Crystal	Space group	Case	Functional	Calculated band gap [eV]	experiment
MgAg2	C2/m	(110) surface, 11.9 Å film	PBE	0.00	-
CoNiGeSi	Pmm2	(110) surface, 8.9 Å film	PBEsol	0.00	-
Na3Ag2F5(010)	Immm	film 4.9 angstroms in thickness	HSE06@PBE	3.57	-
ordered Ge0.5Sn2.5N4	Pm	-	LDA	0.25	-
SnSiGeO6	P1	-	HSE06	4.65	-
MgH2MoO5	P-1	-	PBE	4.01	-
As3SbSe3Te3	-	two-dimensional crystal	revPBE	0.67	-
MnFeCo6Si8	R3	-	revPBE	0.00	-
MgO	Fm-3m	(001) surface, 17.0 Å film	r2SCAN	4.26	bulk MgO (Fm-3m): band gap = 8.0 eV (probably optical gap)
ordered Sn0.5Si0.5O2(100)	P-42_1m	film 6.8 angstroms in thickness	LDA	1.75	-
Ta2O5	Pmmn	-	PBE	2.30	Ta2O5 (phase not stated): band gap = 4.0 eV (approximate)
Pb5S2Se2Te	R-3m	-	PBE	0.37	-